Calculated properties

Calculations on a surface O atom (bonded to 2 H and 2 La; donating 2 H bonds to O; 0.3 Å above the adsorbate-free surface's top heavy atom) beside intact adsorbed hexafluoroacetylacetone (enol) on hexagonal La₂O₃(0001) hydroxylated to 10.0 OH groups/nm² (coverage 0.83 per nm²) with PBEsol ΔSCF on r2SCAN+rVV10 geometries (remark: its lab check passed, but had no case like this; one of several forms of this termination; the surface is metastable, as it has a lower form; the substrate's O line converged slowly; a bond of the surface opens; a little less sure, as it converged slowly) yield an O 1s BE shift from the substrate signal of 4.08 eV.